Computed values

Compound & Case & Theory & Remark & Result \\
\hline
bare α-quartz SiO2(0001), closed by siloxane bridges & etch step (*O)4Si + HF(g) + H2O(g) → (*O)3SiF + *OH + H2O(g) (HF breaking the Si-O back bond, with H2O as the proton's relay), periodic slab with a lateral area of 1.44 nm² & r2SCAN+rVV10 & not checked against measurements & simultaneous adsorption energy of both reactant molecules (below zero when bound) -0.85 eV; net energy change from separated reactants to separated products at the best site located -1.14 eV \\
(0001) face of beta-Si$_3$N$_4$ carrying 6.0 OH and 6.0 NH groups per square nanometer & etch step (*N)2(*NH)SiF + HF(g) + HF(g) → (*N)(*NH)SiF2 + *NH + HF(g) (HF breaking the Si-N back bond (to *N), with a second HF as the proton's relay), periodic slab with a lateral area of 1.50 nm² & rev-vdW-DF2//r2SCAN+rVV10 & not checked against measurements; the surface is metastable, as it has a lower form & simultaneous adsorption energy of both reactant molecules (below zero when bound) -0.86 eV; energy of reaction for infinitely separated reactants and products 0.09 eV; net energy change from separated reactants to separated products at the best site located -0.14 eV; reaction energy ΔE$_r$ (free reactants to adsorbed products, desorption excluded) -0.15 eV \\
(2×1) Si(100) with H on every dimer atom, one each & etch step (*Si)2(*SiH)SiH + HF(g) + H2O(g) → (*Si)2(*SiH)SiF + H2(g) + H2O(g) (HF replacing H, with H2O as the proton's relay), lateral cell area of 1.18 nm² & HSE06-D3(BJ)//r2SCAN+rVV10 & not checked against measurements & joint adsorption energy of both molecules prior to reaction, with negative values for bound states -0.66 eV; reaction energy at infinite separation of both reactants and products -0.85 eV; energy of the adsorbed products relative to the separated reactants, before desorption -1.23 eV; total desorption energy of both gaseous products 0.38 eV \\
(100) surface of Si$_{0.5}$Ge$_{0.5}$ whose dimers each carry OH on silicon and H on germanium, on alternate sides of the row & etch step (*Ge)2(*GeH)Si(OH) + HF(g) + H2O(g) → (*Ge)2(*GeH)SiF + H2O(g) + H2O(g) (HF replacing OH, with H2O as the proton's relay), fourfold-coordinated Si, initially 1.66 Å from O and 2.39/2.39/2.46 Å from its Ge neighbors, 1.66 Å bond dissociates, 1.22 nm² simulation cell & rev-vdW-DF2//r2SCAN+rVV10 & not checked against measurements; one random arrangement of the alloy & simultaneous adsorption energy of both reactant molecules (below zero when bound) -1.22 eV; energy of reaction for infinitely separated reactants and products -0.36 eV; reaction energy ΔE$_r$ (free reactants to adsorbed products, desorption excluded) -1.12 eV; total desorption energy of the two gaseous products 0.76 eV \\